Simulation summary

| Formula | Case | Theory | Remark | Result |
|---|---|---|---|---|
| o-HfO2 (Pca2₁, polar) | (001) film, +3% epitaxial strain | r2SCAN+rVV10 | - | mean Bader charge of Hf 2.74 e; mean Bader charge of O -1.37 e |
| monoclinic Hf0.5Zr0.5O2 (P21/c) | on a (111) polar-phase template at -1% epitaxial strain, in its own energetically favored orientation, one Hf16Zr16O64 quasirandom configuration | r2SCAN+rVV10 | the monoclinic phase is strongly distorted | mean Bader charge of Hf 2.73 e; mean Bader charge of Zr 2.69 e; mean Bader charge of O -1.35 e |